1. AuSbOSe (P21): r2SCAN energy offset between the first and second valence bands 0.45 eV
2. Sr3CaSb2S (Immm): r2SCAN+rVV10 nearest-neighbour bond length d(Ca–S) 2.60 Å, nearest-neighbour bond length d(Sr–S) 2.70 Å, nearest-neighbour bond length d(Sr–Sb) 3.29 Å
3. ordered Na1.5Li0.5Te (P-4m2): r2SCAN+rVV10 shifted to the HSE06 gap energy at which direct absorption first reaches 1 per micrometre 3.12 eV, theoretical onset energy in excess of the band gap Eg 0.02 eV, energy at which direct absorption first reaches 10 per micrometre 4.00 eV, absorption coefficient at 589 nm from direct transitions 0.00 per μm, ideal solar cell efficiency for a 0.5 μm thick absorber with direct absorption only 3.2 %
4. C8H4BrNO3 (Pna21): r2SCAN+rVV10 shifted to the HSE06 gap RI (long-wavelength limit) 1.86, high-frequency dielectric constant 3.48, refractive index at 589 nm 1.93, birefringence Δn at long wavelengths 0.024, birefringence Δn at 589 nm 0.019, Vd 16